First-principles data

Calculations on CaHf₂F₁₁ (Ibam, no. 72) with r²SCAN (remark: has imaginary modes) yield a frequency of the most unstable phonon mode of -74 1/cm. With r2SCAN with spin–orbit coupling, we obtain for p-type carriers in SrAl₂GeO₆ (C2/c, no. 15) a thermopower at 600 K for a doping level of 1e+18 cm⁻³ of 699 μV/K, a thermopower at 600 K for a doping level of 1e+19 cm⁻³ of 501 μV/K, a thermopower at 600 K for a doping level of 1e+20 cm⁻³ of 306 μV/K and a thermopower at 600 K for a doping level of 1e+21 cm⁻³ of 135 μV/K.